First-principles data

Task: estimate the DFT (r2SCAN) result for the (0001) surface plane of strontium iridium nitride (Sr3IrN3) (No. 176) (thickness t = 10.5 Å).
Answer: WF 2.83 eV

Q: What does DFT (PBEsol) give for the (11-20) surface of Y2ZnGa3 (P3m1) (4.3 Å film)?
A: The density of states within about 0.2 eV of the Fermi energy is 0.868 states/eV per atom.

Q: What does DFT (r2SCAN) give for Cr substituting for Mn in Hf2MnRh (P4/mmm) (1 in 8)?
A: The density of states within about 0.4 eV of the Fermi energy is 0.405 states/eV per atom, the spin polarization near the Fermi level is -23.34 %, the M_tot per cell is 1.515 μB and the largest atomic spin magnetic moment is 1.953 μB.

Task: estimate the EAM (force field) result for the (101) surface plane of AgCu9 intermetallic (No. 83) (thickness t = 12.2 Å).
Answer: surface energy σ 1.45 J m-2

Task: estimate the HSEsol result for the point defect N(C) in manganese iron gallium carbide (Mn2FeGaC) (No. 10) (1 out of 6).
Answer: density of states within about 0.4 eV of the Fermi energy 0.277 states/eV per atom, spin polarization near the Fermi level 0.65 %, M_tot per cell 55.76 μB and largest atomic spin magnetic moment 3.459 μB

Q: What does DFT (r2SCAN) give for a neutral Al vacancy (next to 4 P) in GaAl3P3Sb (P3m1) (32-atom cell) (remark: doubtful: the moment doesn't fit the electron count, so bands are partly filled on this k-mesh)?
A: The theoretical largest gap near EF is 0.412 eV and the theoretical HOMO-LUMO gap is 0.000 eV.

Task: estimate the DFT (PBEsol) result for the (110) surface plane of beta-nickel(II) pyrophosphate (thickness t = 9.9 Å) (remark: not the ground state).
Answer: ionization energy 6.40 eV

Task: estimate the PET-OMat-S (machine-learned potential) result for the (010) surface plane of HfPd6Zn5 intermetallic (No. 65) (thickness t = 18.1 Å).
Answer: surface energy σ 1.13 J m-2

Q: What does DFT (r2SCAN) give for the (11-20) surface plane of ordered In1.5Al0.5O3 (No. 187) (thickness t = 6.8 Å)?
A: The ionization energy is 6.20 eV.

Q: What does hybrid DFT (HSE06) give for the (010) surface plane of La2PdNiCu intermetallic (No. 11) (thickness t = 14.5 Å)?
A: The WF is 3.00 eV.

Q: What does hybrid DFT (HSE06) give for the (010) surface plane of K5H3F2 (No. 12) (thickness t = 7.7 Å)?
A: The ionization energy is 4.07 eV.

Task: estimate the hybrid DFT (HSE06) result for SrY2F8 (P4/mmm).
Answer: theoretical largest gap near EF 8.922 eV and theoretical HOMO-LUMO gap 8.922 eV

Task: estimate the DFT (PBEsol) result for the neutral point defect V(B) (9-fold site) in tantalum tungsten boride (TaW2B4) (No. 71) (periodic cell with 35 atoms).
Answer: density of states within about 0.4 eV of the Fermi energy 0.310 states/eV per atom

Q: What does SOGGA give for the neutral point defect Cd(Pb) in PbCdOCl2 (No. 14) (relative to the pure elements, supercell of 40 atoms) (remark: doubtful: it includes the strain energy of another functional's geometry)?
A: The E_form is 1.23 eV.

Task: estimate the WC result for the (110) surface of MgLa2O4 (Cmce) (7.5 Å film).
Answer: electron affinity 0.94 eV

Task: estimate the r²SCAN+SOC result for the neutral point defect V(Y) (4-fold site) in Y5Ir4In intermetallic (No. 123) (periodic cell with 40 atoms).
Answer: density of states within about 0.4 eV of the Fermi energy 0.447 states/eV per atom

Q: What does PBE0 give for the point defect As(Te) (next to 4 Hg) in magnesium mercury zinc telluride (Mg3Hg2ZnTe6) (No. 156) (1 out of 18)?
A: The theoretical HOMO-LUMO gap is 0.000 eV.

Task: estimate the DFT (r2SCAN) result for the neutral point defect V(Si) (site 2 of 4) in Ge7Si4C3 (No. 160) (relative to the pure elements, supercell of 42 atoms).
Answer: E_form 0.83 eV

Q: What does hybrid DFT (HSE06) give for Li2O (Pnma)?
A: The unit-cell edge length a is 5.044 angstrom, the length of lattice vector b is 3.086 angstrom and the lattice parameter c is 5.812 angstrom.

Task: estimate the DFT (r2SCAN) result for Te substituting for Ga in wurtzite GaN (P63mc) (1 in 18).
Answer: unit-cell edge length a 3.204 angstrom, lattice parameter c 5.283 angstrom, average distance from the dopant site to its 4 nearest neighbors 2.259 angstrom and volume change per atom 3.280 %

Task: estimate the hybrid DFT (HSE06) result for the (100) surface plane of Cs2TiBr5I (No. 107) (thickness t = 7.7 Å).
Answer: mean NN distance 2.804 angstrom, geometric slab thickness excluding atomic radii 7.329 angstrom and min. internuclear distance 2.451 angstrom

Task: estimate the MACE-MPA-0 (machine-learned potential) result for the point defect Co(Fe) in yttrium iron iridium silicide (YFeIrSi2) (No. 119) (1 out of 5).
Answer: energy of substitution -0.29 eV

Q: What does N12 give for the (100) surface plane of Co6Pd intermetallic (No. 139) (thickness t = 6.3 Å) (remark: doubtful: it includes the strain energy of another functional's geometry)?
A: The surface energy σ is 2.44 J m-2.

Q: What does AM05 give for the point defect Ni(Rh) in LiZrRhSn intermetallic (No. 216) (1 out of 8) (remark: doubtful: it includes the strain energy of another functional's geometry)?
A: The energy of substitution is 1.64 eV.

Q: What does rMS-RPBEl give for the (11-20) surface of LaTlSSe (R3m) (4.3 Å film) (remark: doubtful: it includes the strain energy of another functional's geometry)?
A: The surface energy σ is 0.33 J m-2.

Task: estimate the PET-OMAD-S (machine-learned potential) result for the (110) surface plane of cadmium silicon phosphide chalcopyrite (thickness t = 6.0 Å).
Answer: surface energy σ 0.83 J m-2

Task: estimate the MS0 result for zirconium tungsten oxide (ZrWO4) (No. 141).
Answer: density of states within about 0.4 eV of the Fermi energy 0.662 states/eV per atom

Q: What does DFT (PBEsol) give for Ru7Rh2Ni (P3m1)?
A: The single-crystal elastic constant C33 is 612.2 GPa, the single-crystal elastic constant C44 is 138.4 GPa and the Hill-averaged Poisson ratio is 0.273.

Task: estimate the MACE-MPA-0 (machine-learned potential) result for Ca3Bi3As2PSeS2 (P1).
Answer: volume 26.5 Å3/atom

Q: What does LAK give for a sheet of Sb4SSeTe4 (No. 8) (layer count 1) (remark: doubtful)?
A: The electron affinity is 3.89 eV.

Task: estimate the vdW-DF-cx result for a neutral Mo vacancy in Ti2WMoTe8 (P-6m2) (48-atom cell, from the pure elements) (remark: doubtful: it includes the strain energy of another functional's geometry).
Answer: E_form 3.06 eV

Q: What does PET-MAD-S 1.6 (machine-learned potential) give for ZrRhCuSi2 (I-4m2) (remark: without LO-TO splitting)?
A: The highest Γ-point phonon frequency is 512 1/cm.